Al on W's site (in the electrode's outer plane; nearest its centre are Al at 0.0 Å, O at 1.8 Å and W at 2.6 Å) in a stack of W(110)/a-HfO2/W(110) stack with 6.2 extra O atoms per nm² was studied in PBEsol on r2SCAN geometries (remark: atoms' shifts narrowly missed their lab check; one small model of the interface; the stack has a lower, rebuilt form), where its defect-induced initial-state W 4f binding-energy shift for one atom 3.3 Å from the defect center (lower-valued of 2 site types at that distance) equals -0.07 eV, its defect-induced W 4f core-level binding energy shift (initial-state approximation, single atom at 3.3 Å from the defect centre, higher-valued of 2 groups there) equals 0.05 eV, its initial-state shift in the 4f binding energy of one hafnium atom caused by the defect centered 3.3 Å away equals 0.02 eV and its initial-state shift in the 1s binding energy of one oxygen atom caused by the defect centered 3.8 Å away equals -0.08 eV.